Simulation summary

DFT (PBEsol) run on ScGaN2 (R-3m), neutral nitrogen-site vacancy (V_N), 28 atoms per supercell finished: mean radial shift ⟨Δr⟩ of the defect's first neighbours (negative if inward) = 0.046 Å, maximum atomic displacement in the host lattice = 0.059 Å
DFT (PBEsol) run on Ge5SiN8 (F-43m), neutral nitrogen-site vacancy (V_N) (next to 4 Ge), 28 atoms per supercell finished: mean radial shift ⟨Δr⟩ of the defect's first neighbours (negative if inward) = -0.010 Å, maximum atomic displacement in the host lattice = 0.167 Å
DFT (r2SCAN) run on Ta2NbC3 (P-6m2), neutral tantalum-site vacancy (V_Ta) (site 1 of 3), 36 atoms per supercell finished: mean radial shift ⟨Δr⟩ of the defect's first neighbours (negative if inward) = 0.082 Å, maximum atomic displacement in the host lattice = 0.124 Å
DFT (PBE) run on pyrite-type gold diantimonide, neutral gold-site vacancy (V_Au), 24 atoms per supercell finished: mean radial shift ⟨Δr⟩ of the defect's first neighbours (negative if inward) = -0.205 Å, maximum atomic displacement in the host lattice = 0.255 Å
DFT (PBE) run on Mg2CdZnO4 (P4/mmm), neutral magnesium-on-cadmium antisite (Mg_Cd), 32 atoms per supercell finished: mean radial shift ⟨Δr⟩ of the defect's first neighbours (negative if inward) = -0.121 Å, maximum atomic displacement in the host lattice = 0.122 Å
DFT (PBE) run on Mg3Zn2O5 (R-3m), neutral magnesium-on-zinc antisite (Mg_Zn), 40 atoms per supercell finished: mean radial shift ⟨Δr⟩ of the defect's first neighbours (negative if inward) = -0.028 Å, maximum atomic displacement in the host lattice = 0.028 Å
DFT (PBE) run on PtPdSi2 (Pmn21), neutral Si vacancy (site 1 of 2), 32-atom cell finished: mean radial shift ⟨Δr⟩ of the defect's first neighbours (negative if inward) = 0.004 Å, maximum atomic displacement in the host lattice = 0.129 Å
DFT (PBE) run on TiFeO3 (R3c), neutral iron-site vacancy (V_Fe), 40 atoms per supercell finished: mean radial shift ⟨Δr⟩ of the defect's first neighbours (negative if inward) = 0.134 Å, maximum atomic displacement in the host lattice = 0.185 Å
DFT (PBE) run on TaNb3 (Fm-3m), neutral tantalum-site vacancy (V_Ta), 32 atoms per supercell finished: mean radial shift ⟨Δr⟩ of the defect's first neighbours (negative if inward) = -0.148 Å, maximum atomic displacement in the host lattice = 0.148 Å
DFT (PBEsol) run on SnBi (Imm2), neutral tin-site vacancy (V_Sn), biaxially strained by +2.4% in the (100) plane, cell of 32 atoms finished: mean radial shift ⟨Δr⟩ of the defect's first neighbours (negative if inward) = -0.096 Å, maximum atomic displacement in the host lattice = 0.307 Å
DFT (PBEsol) run on Li3Mg3Hg2 (P-6m2), neutral Li vacancy, 24-atom cell finished: mean radial shift ⟨Δr⟩ of the defect's first neighbours (negative if inward) = -0.035 Å, maximum atomic displacement in the host lattice = 0.205 Å
DFT (PBEsol) run on Ag2GaAlSe4 (I-4), neutral aluminum-site vacancy (V_Al), 32 atoms per supercell (remark: doubtful) finished: mean radial shift ⟨Δr⟩ of the defect's first neighbours (negative if inward) = -0.247 Å, maximum atomic displacement in the host lattice = 0.375 Å